First-principles data

crystal & space group & system & measured & method & remark & result \\
\hline
W$_4$B$_3$C$_3$ & C2/m, no. 12 & 2 + 2 superlattice & - & PET-OMat-S (machine-learned potential) & - & shear modulus (VRH average) 92.96 GPa; Hill-averaged Young's modulus 251.7 GPa; Voigt-Reuss-Hill Poisson ratio ν$_{VRH}$ 0.354; longitudinal wave velocity of the polycrystalline aggregate 5.577 km/s; S-wave velocity of the polycrystalline material 2.651 km/s; θ$_D$ from elastic constants 410.9 K \\
Pt$_2$CoFe & Pmm2, no. 25 & - & - & EAM (force field) & - & atomic volume 12.9 Å³/atom \\
FeZnNa$_2$F$_6$ & Amm2, no. 38 & 2 + 2 superlattice & - & r2SCAN meta-GGA & - & maximum local spin moment 3.606 Bohr magnetons \\
In$_4$SeS & Amm2, no. 38 & - & - & DFT (PBEsol) & - & atomic volume 25.0 Å³/atom \\
Zn$_3$NiGdCe & Pmm2, no. 25 & 1 + 1 superlattice & - & PET-OMat-S (machine-learned potential) & - & B$_0$ 60 GPa \\
CdPb$_2$Se$_3$ & Immm, no. 71 & - & - & DFT (PBEsol) & doubtful: the gap is so narrow that the bands may be crossed or inverted & calculated bandgap energy 0.09 eV \\
PtV$_4$ & R$\bar{3}$m, no. 166 & - & - & WC & - & calculated bandgap energy 0.00 eV \\
CuSrP & P$\bar{6}$m2, no. 187 & - & - & HSE06 hybrid DFT & - & elastic constant C$_{44}$ 34.90 GPa; Voigt-Reuss-Hill Poisson ratio ν$_{VRH}$ 0.213; longitudinal wave velocity of the polycrystalline aggregate 5.234 km/s; S-wave velocity of the polycrystalline material 3.159 km/s; θ$_D$ from elastic constants 377.0 K \\
CuC2N3 & Cmcm & - & - & HSE06+D3 & - & atomic volume 14.8 Å³/atom \\
zircon-type CrLuO$_4$ & - & - & - & HSE06 hybrid DFT & - & magnetic moment 0.17 μB/atom \\
HgZnAg$_2$Pd$_4$ & P4/mmm, no. 123 & 1 + 1 superlattice & - & r2SCAN meta-GGA & doubtful & unit-cell parameter c 7.024 Å \\
Cu$_3$Li & I4/mmm, no. 139 & - & - & DFT (PBEsol) & - & electronic density of states near the Fermi level (within about 0.4 eV) 0.287 states/eV per atom \\
BiCdBaH & P4/nmm, no. 129 & - & - & HSE06 hybrid DFT & - & onset of the high-absorption region (α ≥ 10/μm) 1.927 eV; power reflection coefficient at 589 nm 43.08 %; index of refraction at 589 nm 4.685; k at 589 nm 0.777; index of refraction at 193 nm 0.955; k at 193 nm 1.743 \\
La2CoNiCu2Si4 & P4mm & 1 + 1 superlattice & - & r2SCAN meta-GGA & - & electronic density of states near the Fermi level (within about 0.4 eV) 0.501 states/eV per atom \\
InPd$_4$Li & F$\bar{4}$3m, no. 216 & - & - & PET-MAD-S 1.6 (machine-learned potential) & - & Voigt-Reuss-Hill Poisson ratio ν$_{VRH}$ 0.344; longitudinal wave velocity of the polycrystalline aggregate 4.332 km/s; S-wave velocity of the polycrystalline material 2.114 km/s; θ$_D$ from elastic constants 275.5 K \\
V$_2$BiInO$_8$ & I$\bar{4}$, no. 82 & 1 + 1 superlattice & - & DFT (PBEsol) & - & median of the energy distribution of optical transitions 5.520 eV; harmonic mean of the directional hole effective masses 2.408 m0 \\
SnSe2 & I-42d & - & SnSe2 (P-3m1): refractive index = 2.88 (at 589 nm, least principal value) & r2SCAN meta-GGA & - & onset of the high-absorption region (α ≥ 10/μm) 2.272 eV; power reflection coefficient at 589 nm 28.47 %; index of refraction at 589 nm 3.275; k at 589 nm 0.197; index of refraction at 193 nm 1.875; k at 193 nm 1.844 \\
NiCoSi$_2$ & Pmm2, no. 25 & 1 + 1 superlattice & - & MVS & - & magnetic moment 0.11 μB/atom \\
Ag$_5$Pt & P4/mmm, no. 123 & - & - & DFT (PBEsol) & - & atomic volume 16.3 Å³/atom \\
MgY3C & Pm-3m & - & - & BLYP & - & electronic density of states near the Fermi level (within about 0.4 eV) 1.002 states/eV per atom \\
NiPt$_2$Hf$_3$ & P2$_1$/m, no. 11 & - & - & HSE06 hybrid DFT & - & E$_{form}$ -0.99 eV atom⁻¹ \\
AlRuFeP & Pmm2, no. 25 & 2 + 2 superlattice & - & DFT (PBEsol) & - & crystal density 6.921 g/cm3; avg. NN distance r$_{NN}$ 2.343 Å; cell parameter a 2.880 Å; b 5.039 Å; unit-cell parameter c 14.21 Å; mean P–neighbor distance (8 nearest neighbors) 2.372 Å \\
Pt$_4$Fe$_2$WMo & P4/mmm, no. 123 & 1 + 1 superlattice & - & PET-OMat-S (machine-learned potential) & - & shear modulus (VRH average) 111.9 GPa; Hill-averaged Young's modulus 286.7 GPa; elastic constant C$_{11}$ 430.4 GPa; elastic constant C$_{12}$ 61.79 GPa; elastic constant C$_{13}$ 159.4 GPa; elastic constant C$_{33}$ 345.4 GPa \\
NiPd$_4$Fe$_3$ & I4/mmm, no. 139 & - & - & rVV10 & - & magnetic moment 1.38 μB/atom \\